At the r2SCAN level, Ca,Mo-codoped polar orthorhombic HfO<sub>2</sub> (Pca2₁) with 3.12% Ca and 3.12% Mo on the cation sites (zero pressure, one Hf<sub>30</sub>CaMoO<sub>64</sub> SQS) (remark: not checked against measurements) shows a Hill bulk modulus, B<sub>H</sub> of 198 GPa and a Hill average of the shear modulus, μ<sub>H</sub> of 110 GPa.
At the LDA level, polar orthorhombic (Pca21) HfO<sub>2</sub> with La on 6.25% of the cation sites and H on 3.12% of the anion sites (zero pressure, one Hf<sub>30</sub>La<sub>2</sub>O<sub>62</sub>H<sub>2</sub> SQS) (remark: not checked against measurements) shows a Hill bulk modulus, B<sub>H</sub> of 222 GPa and a Hill average of the shear modulus, μ<sub>H</sub> of 110 GPa.
According to HSE06, Gd,Ti-codoped polar orthorhombic (Pca2_1) Hf<sub>0.5</sub>Zr<sub>0.5</sub>O<sub>2</sub> with Gd on 6.25% and Ti on 3.12% of the cation sites and compensating vacancies on 1.56% of the O sites (zero pressure, one Zr<sub>15</sub>Hf<sub>14</sub>Gd<sub>2</sub>TiO<sub>63</sub> SQS) (remark: not checked against measurements; uncertain, as one strain is very soft) has a Hill bulk modulus, B<sub>H</sub> of 153 GPa and a Hill average of the shear modulus, μ<sub>H</sub> of 87 GPa.
At the LDA level, polar orthorhombic (Pca21) Hf0.75Zr0.25O2 with Gd on 6.25% of the cation sites and compensating vacancies on 1.56% of the O sites (stress-free, one quasi-random Hf23Zr7Gd2O63 cell) (remark: not checked against measurements) shows a Hill bulk modulus, B<sub>H</sub> of 225 GPa and a Hill average of the shear modulus, μ<sub>H</sub> of 107 GPa.
At the r2SCAN+rVV10 level, Y,Ge-codoped polar orthorhombic (Pca2_1) HfO<sub>2</sub> with Y on 12.5% and Ge on 6.25% of the cation sites and compensating vacancies on 3.12% of the O sites (zero pressure, one Hf<sub>26</sub>Y<sub>4</sub>Ge<sub>2</sub>O<sub>62</sub> SQS) (remark: not checked against measurements) shows a Hill bulk modulus, B<sub>H</sub> of 198 GPa and a Hill average of the shear modulus, μ<sub>H</sub> of 91 GPa.
According to LDA, polar orthorhombic (Pca21) HfO2 with La on 6.25% of the cation sites and W on 3.12% of the cation sites (stress-free, one quasi-random Hf29La2WO64 cell) (remark: not checked against measurements) has a Hill bulk modulus, B<sub>H</sub> of 223 GPa and a Hill average of the shear modulus, μ<sub>H</sub> of 109 GPa.
At the LDA level, polar orthorhombic (Pca21) ZrO2 with La on 3.12% of the cation sites and V on 3.12% of the cation sites (stress-free, one quasi-random Zr30LaVO64 cell) (remark: not checked against measurements) shows a Hill bulk modulus, B<sub>H</sub> of 199 GPa and a Hill average of the shear modulus, μ<sub>H</sub> of 98 GPa.